Calculated properties

formula  symmetry  system  method  remark  result
Y<sub>2</sub>CN<sub>2</sub>O<sub>2</sub>  P6<sub>3</sub>/mmc, no. 194  neutral vacancy on the C sublattice (VC), supercell size: 42 atoms  BLYP  -  total spin moment per cell 2 Bohr magnetons; maximum atom-resolved spin moment 0.813 Bohr magnetons
Cs<sub>2</sub>AgNbS<sub>4</sub>  P-1, no. 2  Cd replacing Ag (CdAg), sublattice concentration 1/4  r2SCAN+rVV10  -  total spin moment per cell 1 Bohr magnetons; maximum atom-resolved spin moment 0.528 Bohr magnetons
Fe<sub>2</sub>Te<sub>3</sub>Se  Pm, no. 6  Mn replacing Fe (MnFe) (next to 2 Se and 4 Te), sublattice concentration 1/8  r²SCAN  doubtful: the moment doesn't fit the electron count, so bands are partly filled on this k-mesh  total spin moment per cell 1.14 Bohr magnetons; maximum atom-resolved spin moment 2.429 Bohr magnetons
KYIn<sub>2</sub>I<sub>6</sub>  R3, no. 146  neutral vacancy on the I sublattice (VI) (4-fold site), supercell size: 30 atoms  r²SCAN  -  total spin moment per cell 1 Bohr magnetons; maximum atom-resolved spin moment 0.308 Bohr magnetons
alpha-SrTa<sub>2</sub>O<sub>6</sub>  -  Ag replacing Sr (AgSr), sublattice concentration 1/4  r2SCAN+D3(BJ)-ATM  -  total spin moment per cell 1 Bohr magnetons; maximum atom-resolved spin moment 0.426 Bohr magnetons
BS2  P21/c  Zn substituting for B (site 2 of 2), 1 in 8  PBEsol+D3  -  total spin moment per cell 0.994 Bohr magnetons; maximum atom-resolved spin moment 0.213 Bohr magnetons
Zr2N2O  C2/m  neutral Zr vacancy (5-fold site), 30-atom cell  r²SCAN  -  total spin moment per cell 2 Bohr magnetons; maximum atom-resolved spin moment 0.440 Bohr magnetons
KTaO<sub>3</sub>  R-3, no. 148  neutral vacancy on the K sublattice (VK), supercell size: 40 atoms  r²SCAN  -  total spin moment per cell 0.998 Bohr magnetons; maximum atom-resolved spin moment 0.143 Bohr magnetons
Mn3Cu4Ge2  P-62m  As substituting for Ge, 1 in 6  HISS  doubtful  total spin moment per cell 34.5 Bohr magnetons
kieserite-type H<sub>2</sub>MnSeO<sub>5</sub>  -  neutral Mn-on-Se antisite defect (MnSe), supercell size: 36 atoms  LDA  not the ground state  total spin moment per cell 21 Bohr magnetons; maximum atom-resolved spin moment 4.640 Bohr magnetons
CdZnI<sub>4</sub>  P-4m2, no. 115  Te replacing I (TeI) (next to 2 Cd), sublattice concentration 1/16  r2SCAN+rVV10  -  total spin moment per cell 1 Bohr magnetons; maximum atom-resolved spin moment 0.523 Bohr magnetons
HfTi3Ni4Si4  P-43m  neutral Ni-on-Si antisite (site 2 of 2), 24-atom cell  PBEsol  doubtful  total spin moment per cell 0.107 Bohr magnetons; maximum atom-resolved spin moment 0.025 Bohr magnetons
Pb<sub>2</sub>SnBr<sub>6</sub>  R-3m, no. 166  neutral Pb-on-Br antisite defect (PbBr) (site 2 of 3), supercell size: 36 atoms  SCAN+rVV10  -  total spin moment per cell 2.998 Bohr magnetons; maximum atom-resolved spin moment 0.616 Bohr magnetons
NaCu2H2Se2O10  C2/m  neutral O vacancy (site 2 of 4), 34-atom cell  MS-B86bl  -  total spin moment per cell 1.999 Bohr magnetons; maximum atom-resolved spin moment 0.447 Bohr magnetons
orthorhombic ZnGeN2  Pna21  V substituting for Ge, 1 in 8  PBEsol  -  total spin moment per cell 0.974 Bohr magnetons; maximum atom-resolved spin moment 0.734 Bohr magnetons
MoPt<sub>7</sub>N<sub>16</sub>  P-1, no. 2  long dopant–dopant distance  PBEsol  doubtful: the moment doesn't fit the electron count, so bands are partly filled on this k-mesh  total spin moment per cell 4.418 Bohr magnetons; maximum atom-resolved spin moment 1.375 Bohr magnetons
Ag<sub>2</sub>In<sub>2</sub>S<sub>3</sub>Te  C2, no. 5  P replacing S (PS) (site 2 of 2), sublattice concentration 1/12  LDA  doubtful: the moment doesn't fit the electron count, so bands are partly filled on this k-mesh  total spin moment per cell 0.895 Bohr magnetons; maximum atom-resolved spin moment 0.295 Bohr magnetons
ZrTeS4  Pmn21  Br substituting for S (site 1 of 4), 1 in 16  r2SCAN+D3(BJ)  doubtful  total spin moment per cell 0.111 Bohr magnetons; maximum atom-resolved spin moment 0.028 Bohr magnetons
Cd<sub>6</sub>STe<sub>5</sub>  P3m1, no. 156  neutral vacancy on the Cd sublattice (VCd) (site 4 of 6), supercell size: 36 atoms  LDA  doubtful  total spin moment per cell 0.221 Bohr magnetons; maximum atom-resolved spin moment 0.057 Bohr magnetons
ScAlO<sub>3</sub> perovskite  Pnma, no. 62  Li replacing Al (LiAl), sublattice concentration 1/8  PBEsol  doubtful: the moment doesn't fit the electron count, so bands are partly filled on this k-mesh  total spin moment per cell 1.264 Bohr magnetons; maximum atom-resolved spin moment 0.145 Bohr magnetons
Si<sub>2</sub>CN<sub>4</sub>  Pc, no. 7  Nb replacing Si (NbSi), sublattice concentration 1/8  r²SCAN  -  total spin moment per cell 1 Bohr magnetons
tavorite-type VPO<sub>4</sub>F  -  neutral vacancy on the vanadium sublattice (v<sub>V</sub>), supercell size: 28 atoms  r2SCAN+D3(BJ)  -  total spin moment per cell 1 Bohr magnetons; maximum atom-resolved spin moment 0.271 Bohr magnetons
NbVO5  Pnma  Hf substituting for Nb, 1 in 4  PBEsol  doubtful  total spin moment per cell 0.079 Bohr magnetons; maximum atom-resolved spin moment 0.025 Bohr magnetons
ferroelectric LiTaO3  R3c  Rh substituting for Li, 1 in 8  r²SCAN  -  total spin moment per cell 2 Bohr magnetons; maximum atom-resolved spin moment 1.654 Bohr magnetons
TaPtAl  F-43m, no. 216  neutral Al-on-Pt antisite defect (AlPt), supercell size: 24 atoms  rSCAN  -  total spin moment per cell 2.998 Bohr magnetons; maximum atom-resolved spin moment 0.459 Bohr magnetons
Al6C3N2  R-3m  Bi substituting for Al (next to 3 C), 1 in 18  PBEsol  -  total spin moment per cell 0.051 Bohr magnetons; maximum atom-resolved spin moment 0.002 Bohr magnetons
ilmenite-type CaSnO<sub>3</sub>  -  Co replacing Ca (CoCa), sublattice concentration 1/8  PBEsol  -  total spin moment per cell 3 Bohr magnetons; maximum atom-resolved spin moment 2.517 Bohr magnetons
CuBC4N4  P-43m  Cl substituting for N, 1 in 16  PBEsol  -  total spin moment per cell 2 Bohr magnetons; maximum atom-resolved spin moment 0.798 Bohr magnetons
tavorite FeSO<sub>4</sub>F  C2/c, no. 15  Cd replacing Fe (CdFe), sublattice concentration 1/4  PBEsol  not the ground state  total spin moment per cell 14 Bohr magnetons; maximum atom-resolved spin moment 3.792 Bohr magnetons
LaTiNO<sub>2</sub>  I2<sub>1</sub>2<sub>1</sub>2<sub>1</sub>, no. 24  Cl replacing O (ClO) (5-fold site), x_Cl = 25%  WC  -  total spin moment per cell 0.904 Bohr magnetons; maximum atom-resolved spin moment 0.405 Bohr magnetons
rhombohedral Al<sub>4</sub>C<sub>3</sub>  R-3m, no. 166  W replacing Al (WAl) (4-fold site), sublattice concentration 1/28  r²SCAN  -  total spin moment per cell 1 Bohr magnetons; maximum atom-resolved spin moment 0.456 Bohr magnetons
ZnVF<sub>5</sub>  C2/c, no. 15  neutral vacancy on the F sublattice (v<sub>F</sub>) (site 2 of 3), supercell size: 28 atoms  PBEsol  -  total spin moment per cell 9 Bohr magnetons; maximum atom-resolved spin moment 1.901 Bohr magnetons